rhombohedral IrRh [#166]; r2SCAN; mean density of states in a window of roughly ±0.2 eV centred on E_F: 1.103 states/eV per atom; mean Fermi velocity ⟨v_F⟩: 6.306 10⁵ m/s; direction-averaged Drude plasma frequency: 9.873 eV; intraband plasma energy for polarisation parallel to the basal plane: 9.972 eV; ħω_p,c: 9.672 eV; directionally averaged resistivity–mean free path product: 3.662 10⁻¹⁶ Ω m²